{"compound": "TaWSSe₃", "space_group": "P3m1, trigonal", "system": "-3.6% biaxial strain in (112̄0), no Poisson relaxation", "method": "rVV10", "average nearest-neighbour interatomic distance [Å]": 2.525, "shortest Ta nearest-neighbour distance [Å]": 2.576, "distance from Ta to its farthest first-shell neighbor [Å]": 2.601}
{"compound": "SrCr₄O₉", "space_group": "Pmmn, orthorhombic", "method": "r2SCAN", "net magnetization [Bohr magnetons per atom]": 0.00}
{"compound": "NbZr₄N₅", "space_group": "Immm, orthorhombic", "method": "PBEsol", "V/N [A^3/atom]": 11.5}
{"compound": "GePb₃C₃Sn", "space_group": "Pmm2, orthorhombic", "system": "[100] axis strained by -2.25%, remaining dimensions unchanged", "method": "r2SCAN", "average nearest-neighbour interatomic distance [Å]": 2.314, "shortest Sn nearest-neighbour distance [Å]": 2.214, "distance from Sn to its farthest first-shell neighbor [Å]": 2.225}
{"compound": "CaHfAs₂", "space_group": "R3̄m, rhombohedral", "system": "under biaxial strain of -0.5% in the (0001) plane", "method": "rev-vdW-DF2", "DOS near E_F (about ±0.2 eV) [states/eV per atom]": 0.142, "energy relative to the unstrained structure [meV/atom]": 0.471, "average in-plane stress (σ_xx + σ_yy)/2 (tensile > 0) [GPa]": -0.690}
{"compound": "Mg3Se2S", "space_group": "Cmc21", "system": "+0.5% biaxial strain in the (010) plane", "method": "PBEsol", "distance from S to its farthest first-shell neighbor [Å]": 2.459, "ε_zz (z normal to the (010) plane) [%]": -0.557}
{"compound": "K₅CuSb₂", "space_group": "R3̄m, rhombohedral", "method": "PBEsol", "remark": "doubtful", "directional harmonic mean hole mass ⟨1/m_h*⟩⁻¹ [m_0]": 1.042}
{"compound": "In2Ag3Sn2", "space_group": "C2/m", "system": "+1.5% shear strain between [100] and [010]", "method": "PBE", "calculated band-gap energy [eV]": 0.00}